Simulation summary

DFT (PBEsol) run on ordered YIn0.5Al0.5N2 in P3m1, No. 156 finished: bulk modulus = 129 GPa
HISS run on intermetallic YRhIn2 in Cmcm, No. 63 finished: bulk modulus = 99 GPa